Calculations on Al₃CuAg₂ (No. 123) with SevenNet-l3i5 (machine-learned potential) (remark: doubtful: it relaxed to a cell whose proportions differ from the given one's by over 8%) yield a C11 of 117.3 GPa, a C12 of 96.59 GPa, a C13 of 86.33 GPa, a C33 of 106.6 GPa and a C44 of 0.11 GPa.

With MACE-MPA-0 (machine-learned potential), we obtain for Pt₄Si₅ (No. 139) (remark: doubtful: it relaxed to a cell whose proportions differ from the given one's by over 8%) a C11 of 222.0 GPa, a C12 of 187.3 GPa, a C13 of 123.6 GPa, a C33 of 109.0 GPa and a C44 of -114.8 GPa.

Calculations on CsInTlBi (R3m) with MACE-MPA-0 (machine-learned potential) yield a C11 of 20.57 GPa, a C12 of 12.73 GPa, a C13 of 9.80 GPa, a C33 of 13.82 GPa and a C44 of 7.94 GPa.

Calculations on V₂C (No. 164) (cell parameters taken from Ta₂C) with SevenNet-l3i5 (machine-learned potential) yield a C11 of 114.0 GPa, a C12 of -13.15 GPa, a C13 of -73.82 GPa, a C33 of -13.36 GPa and a C44 of 27.72 GPa.

Calculations on MgZnSn (P63/mmc) with PET-OMat-S (machine-learned potential) yield a C11 of 59.84 GPa, a C12 of 75.69 GPa, a C13 of 32.35 GPa, a C33 of 87.15 GPa and a C44 of -1.62 GPa.

With MACE-MPA-0 (machine-learned potential), we obtain for Rh2Pd2SbAs (P4mm) (remark: doubtful: the cell is unstable against strain in DFT) a C11 of 167.7 GPa, a C12 of 111.3 GPa, a C13 of 103.8 GPa, a C33 of 224.1 GPa and a C44 of -40.85 GPa.

With MACE-MPA-0 (machine-learned potential), we obtain for cubic Mn₂O₃ a C11 of 182.8 GPa, a C12 of 120.5 GPa and a C44 of -262.1 GPa.

Calculations on inverse Heusler CuMn₂Si with SevenNet-l3i5 (machine-learned potential) yield a C11 of 208.8 GPa, a C12 of 224.2 GPa and a C44 of 52.53 GPa.

With MACE-MPA-0 (machine-learned potential), we obtain for HfIr2NiGe2 (P-4m2) a C11 of 164.3 GPa, a C12 of 176.2 GPa, a C13 of 154.7 GPa, a C33 of 155.8 GPa and a C44 of -2.44 GPa.

Calculations on In₃Zr (No. 139) with SevenNet-0 (machine-learned potential) yield a C11 of 78.29 GPa, a C12 of 88.67 GPa, a C13 of 53.53 GPa, a C33 of 95.43 GPa and a C44 of 12.41 GPa.

Calculations on CrAg₃Sc₃Se₈ (No. 166) with PET-OMat-S (machine-learned potential) yield a C11 of 87.23 GPa, a C12 of 38.31 GPa, a C13 of 43.17 GPa, a C33 of 65.01 GPa and a C44 of -3.97 GPa.

With PET-OMat-S (machine-learned potential), we obtain for MnBaAs (No. 129) (at p = 4.5 GPa) a C11 of 121.1 GPa, a C12 of 54.01 GPa, a C13 of 50.97 GPa, a C33 of 95.07 GPa and a C44 of -2.54 GPa.

With SevenNet-l3i5 (machine-learned potential), we obtain for PbTi₄Sb (No. 187) a C11 of 63.04 GPa, a C12 of 176.1 GPa, a C13 of 37.25 GPa, a C33 of 225.2 GPa and a C44 of -29.24 GPa.

With PET-MAD-S 1.6 (machine-learned potential), we obtain for Sn₃MgC₄N₈ (No. 166) (cell parameters taken from MgZn₃C₄N₈) a C11 of 33.12 GPa, a C12 of 176.6 GPa, a C13 of 189.8 GPa, a C33 of 455.4 GPa and a C44 of -3.33 GPa.

With rigid-ion Morse (force field), we obtain for CoBaO₂ (No. 129) (remark: not the ground state) a C11 of 118.7 GPa, a C12 of 129.4 GPa, a C13 of 29.68 GPa, a C33 of 163.7 GPa and a C44 of 25.57 GPa.

With HSE06, we obtain for Y3N2 (R-3m) (remark: doubtful: the cell is unstable against strain in DFT) a C11 of 221.6 GPa, a C12 of 62.19 GPa, a C13 of 32.77 GPa, a C33 of 205.4 GPa and a C44 of -17.42 GPa.

Calculations on Zr₃S (No. 182) with SevenNet-0 (machine-learned potential) (remark: doubtful: it relaxed to a cell whose proportions differ from the given one's by over 8%) yield a C11 of 34.35 GPa, a C12 of 169.8 GPa, a C13 of 94.60 GPa, a C33 of 176.7 GPa and a C44 of 30.67 GPa.

Calculations on ordered Hf₃Zr₀.₅Ti₀.₅As (No. 123) with SevenNet-l3i5 (machine-learned potential) (remark: doubtful: the cell is unstable against strain in DFT) yield a C11 of 134.8 GPa, a C12 of 35.24 GPa, a C13 of 63.22 GPa, a C33 of 107.9 GPa and a C44 of -140.1 GPa.

Calculations on NpSb (Fm-3m) with r2SCAN (remark: doubtful) yield a C11 of 156.2 GPa, a C12 of 54.71 GPa and a C44 of -1.20 GPa.

Calculations on Ni₄PtFe₂Mn (No. 123) with PBEsol yield a C11 of 257.9 GPa, a C12 of 171.7 GPa, a C13 of 161.0 GPa, a C33 of 309.0 GPa, a C44 of 135.7 GPa and a Hill-averaged Poisson ratio of 0.296.

Calculations on Hf3TiO8 (I-42m) with r2SCAN (remark: doubtful: the cell is unstable against strain in DFT) yield a C11 of 412.4 GPa, a C12 of 195.1 GPa, a C13 of 101.0 GPa, a C33 of 329.1 GPa and a C44 of 7.00 GPa.

Calculations on Pd₄Nb₃ (No. 139) with MACE-MPA-0 (machine-learned potential) yield a C11 of 192.2 GPa, a C12 of 196.9 GPa, a C13 of 141.2 GPa, a C33 of 261.6 GPa and a C44 of 70.58 GPa.

Calculations on NbRh2Al (Fm-3m) with PET-OMAD-S (machine-learned potential) (remark: doubtful: the cell is unstable against strain in DFT) yield a C11 of 116.0 GPa, a C12 of 256.9 GPa and a C44 of 60.46 GPa.

Calculations on Y₃O₄Br (No. 123) with r2SCAN (remark: doubtful: the cell is unstable against strain in DFT) yield a C11 of 189.9 GPa, a C12 of 65.06 GPa, a C13 of 18.18 GPa, a C33 of 88.79 GPa and a C44 of -9.19 GPa.

Calculations on Pt (Fm-3m) with PBEsol (remark: doubtful) yield a C11 of 359.8 GPa, a Hill-averaged Poisson ratio of 0.392 and a polycrystalline longitudinal elastic wave velocity v_l of 4.195 km/s. When it is measured, the C11 is 346.7 GPa (fcc, 298 K), the Poisson's ratio is 0.377 (293 K) and the longitudinal speed of sound is 4080 m/s, or 4.08 km/s (fcc, 293 K).

With PET-OMat-S (machine-learned potential), we obtain for Ru₂Ge (No. 194) a C11 of 188.2 GPa, a C12 of 318.1 GPa, a C13 of 158.2 GPa, a C33 of 311.8 GPa and a C44 of 20.51 GPa.

With MACE-MPA-0 (machine-learned potential), we obtain for SnLa (No. 221) (remark: doubtful: the cell is unstable against strain in DFT) a C11 of 9.68 GPa, a C12 of 50.60 GPa and a C44 of -1.00 GPa.

With PET-OMat-S (machine-learned potential), we obtain for Ni₄W₃ (No. 139) a C11 of 258.6 GPa, a C12 of 274.9 GPa, a C13 of 178.9 GPa, a C33 of 418.4 GPa and a C44 of 12.07 GPa.

With SevenNet-l3i5 (machine-learned potential), we obtain for AlHf2NbO8 (I-4m2) a C11 of 300.0 GPa, a C12 of 128.4 GPa, a C13 of 122.4 GPa, a C33 of 349.2 GPa and a C44 of -32.61 GPa.

With SevenNet-l3i5 (machine-learned potential), we obtain for Cu2MoO4 (Fd-3m) a C11 of 86.25 GPa, a C12 of 138.0 GPa and a C44 of -9.68 GPa.

With MACE-MPA-0 (machine-learned potential), we obtain for ordered InAlSb₀.₅P₂.₅ (No. 119) a C11 of 112.1 GPa, a C12 of 37.39 GPa, a C13 of 58.49 GPa, a C33 of 95.29 GPa and a C44 of -75.06 GPa.

With MACE-MPA-0 (machine-learned potential), we obtain for SnHf₂ (No. 139) a C11 of 99.30 GPa, a C12 of 127.2 GPa, a C13 of 89.59 GPa, a C33 of 195.2 GPa and a C44 of 74.76 GPa.